Simulation summary

Hf(NO3)4 adsorbed on a full inhibitor layer of (dimethylamino)trimethylsilane (bound by SiMe3(NMe2) + H* → SiC3H9* + C2H7N; 2.5 per nm²), less one molecule per cell, on a-HfO2 (6.7 OH/nm²) (in-plane cell area 1.19 nm², pressure of the gas 10 Pa) was studied in transition-state theory on optB88-vdW//r2SCAN+rVV10 (remark: not checked against measurements; one patch of a glass that a learned potential made; with estimated vibrations), where its log10 of the equilibrium fractional coverage by the intact molecule, ignoring reactions (250 °C) equals 0.0.
The reaction RuCpEt(CO)2 → RuC9H10O2* (in which its C bonds to the surface's N; RuCpEt(CO)2 = dicarbonyl(cyclopentadienyl)(ethyl)ruthenium) on pristine TiN(100) (in-plane cell area 1.16 nm², pressure of the gas 10 Pa) was studied in transition-state theory on r2SCAN+rVV10 (remark: this method missed its lab check on sticking probabilities; the saddle may be that of another motion), where its log10 of the prefactor of the reaction from the adsorbed state in s⁻¹ (250 °C) equals 12.7 and its log10 of the rate constant of the reaction from the adsorbed state in s⁻¹ (250 °C) equals 4.1.
The reaction Hf(NMe2)4 → C8H23HfN4* + H* (by C-H scission; Hf(NMe2)4 = tetrakis(dimethylamido)hafnium) at a full inhibitor layer of butylsilane (bound by SiH3(nBu) → SiC4H11* + ½ H2; 4.7 per nm²) on W(110) (clean surface) (in-plane cell area 1.48 nm², pressure of the gas 10 Pa) was studied in transition-state theory on r2SCAN+rVV10 (remark: not checked against measurements; a product has no bond to the surface, and might desorb; with estimated vibrations), where its log10 of the reverse rate constant in s⁻¹ (250 °C) equals 3.9.
Within optB88-vdW//r2SCAN+rVV10, the reaction O-H* + ZrCp(NMe2)3 → O-Zr(C5H5)(NMe2)2* + HNMe2 (ZrCp(NMe2)3 = (cyclopentadienyl)tris(dimethylamido)zirconium) at a full inhibitor layer of (dimethylamino)trimethylsilane (bound by SiMe3(NMe2) + H* → SiC3H9* + C2H7N; 2.8 per nm²), less one molecule per cell, on amorphous SiO2 with 4.1 OH per nm² (1.45 nm² cell) (remark: not checked against measurements; one patch of a glass that a learned potential made; the slab has a lower form) is found to have a reaction energy (from the separated reactants to the adsorbed products) of -1.32 eV.